Computed values

Q: What does r2SCAN+rVV10 give for orthorhombic CuNiS₆ in P2₁2₁2, #18?
A: The magnetic moment is 0.00 μB/atom.

Q: What does r2SCAN give for tetragonal Rb₄Sn₉ in I4mm, #107?
A: The magnetic moment is 0.00 μB/atom.

Q: What does r2SCAN+rVV10 give for BaNbO2N in Pmc21?
A: The magnetic moment is 0.00 μB/atom.

Task: estimate the PBE result for Ta2NiAl3 in P63/mmc.
Answer: magnetic moment 0.00 μB/atom